DFT results

harmonic transition-state theory on RPBE//rev-vdW-DF2 run on the reaction CH2CNH* → CH2CN* + H* on Si-terminated CoSi2(111) finished: log10 of the forward rate constant in s⁻¹ (200 °C) = -1.5, log10 of the forward rate constant in s⁻¹ (300 °C) = 1.0, log10 of the forward rate constant in s⁻¹ (400 °C) = 2.8, log10 of the backward rate constant in s⁻¹ (300 °C, per site at unit coverages) = 4.6, log10 of the reaction probability per collision from the gas (300 °C) = -6.4
r2SCAN meta-GGA run on ferroelectric orthorhombic hafnium(IV) oxide, Cd_Hf center (remark: this charge state isn't settled) finished: Bader charge of the Cd atom (defect charge +1) = 1.40 e
harmonic transition-state theory on r2SCAN+rVV10//rev-vdW-DF2 run on decomposition of surface-bound CH₃CH₂CH₂C to surface-bound CH₃CH₂CHC and hydrogen adatom on Ru(0001) (remark: the same calculation in rev-vdW-DF2 missed its lab check on barriers) finished: log10 of the forward rate constant in s⁻¹ (200 °C) = 11.0, log10 of the forward rate constant in s⁻¹ (300 °C) = 11.4, log10 of the forward rate constant in s⁻¹ (400 °C) = 11.6, log10 of the backward rate constant in s⁻¹ (300 °C, per site at unit coverages) = 7.5
B2GP-PLYP-D3(BJ)//ωB97X-D3(BJ) run on gaseous HfCp2(OMe), name: bis(cyclopentadienyl)(methoxo)hafnium (remark: not checked against measurements; more diffuse functions might bind the anion more; the ion is at best metastable) finished: adiabatic electron affinity = 0.08 eV, anion vertical detachment energy = 0.15 eV
r2SCAN on r2SCAN+rVV10 geometries run on bare TiN(100), surface Ti atom (bonded to 5 N, and to Br of the adsorbate; level with the adsorbate-free surface's top heavy atom) beside reacted HBr (split into Br (on Ti) and H (on Ti)), coverage 0.86 per nm² (remark: other products may be lower) finished: Bader charge of Ti (ground state) = 1.90 e, Bader charge of Ti (with the core hole, counting its charge) = 1.52 e
RPBE on r2SCAN geometries run on ruthenium monoaluminide (space group Pm3̄m), Mn_Al at the (110) APB, R = 1/2[11̄1], after in-plane sliding away from the ideal structure (remark: not checked against measurements) finished: segregation energy (on the site nearest the fault plane, negative if bound) = 0.025 eV
RPBE on r2SCAN+rVV10 geometries run on individual In atom on a free-standing 1H-MoTe₂ membrane with a single-atom Mo vacancy (remark: not checked against measurements; a trap on the path costs more to leave; assumes that the spin changes freely; leaving the opening costs more) finished: barrier to pass through the sheet from where it lands = 0.44 eV
CCSD(T)//ωB97X-D3(BJ) run on the gas-phase dissociative ionization e⁻ + Si(OH)2 → Si(OH) + OH⁺ + 2 e⁻ (remark: not checked against measurements) finished: thermochemical threshold energy at 0 K = 18.30 eV
ωB97M-V//ωB97X-D3(BJ) run on gaseous IrOCl2, name: dichlorooxoiridium (remark: not checked against measurements) finished: adiabatic ionization energy = 9.81 eV, adiabatic electron affinity = 2.89 eV, anion vertical detachment energy = 3.50 eV
TASK on r2SCAN geometries run on bulk InAs (F-43m) in which Sn substitutes for 6.25% of the In (N_Sn = 1.1×10²¹ cm⁻³), periodically arranged neutral impurities, cell dimensions from r2SCAN+rVV10 for the undoped crystal, no spin-orbit interaction (remark: not checked against measurements; the sampled k-points may miss some valleys) finished: Fermi level above the conduction band edge = 1.277 eV
HSE06 on r2SCAN geometries run on a-Ga-Zn-O (cation ratio Ga:Zn = 1:5), H atom (neighbours Zn at 1.67 Å (which has 3 O), Zn at 1.74 Å (3 O); nearest O at 2.90 and 2.92 Å) at an O vacancy holding one H (charge -1; as H on metal; the missing O was bonded to 1 Ga and 2 Zn; nearest metals Zn at 1.8 Å, Zn at 2.1 Å, Zn at 2.7 Å, Zn at 2.7 Å and Ga at 2.9 Å) (remark: such values missed their lab check, which had only other elements; a learned potential made the glass; metals trap two of the electrons, and in HSE06 such forms are almost never as stable as charge +1) finished: quadrupole coupling C_Q of ²H = 0.052 MHz, field-gradient asymmetry η = 0.57
detailed balance with unit sticking on r2SCAN+rVV10//rev-vdW-DF2 run on MoO2(acac)2 adsorbed on Mo(110), acac: acetylacetonate (remark: the same calculation in rev-vdW-DF2 missed its lab check on binding energies; some starts fell apart, so it may be short-lived) finished: log10 of the desorption rate constant in s⁻¹ (200 °C) = -49.8, log10 of the desorption rate constant in s⁻¹ (300 °C) = -37.4, log10 of the desorption rate constant in s⁻¹ (400 °C) = -28.7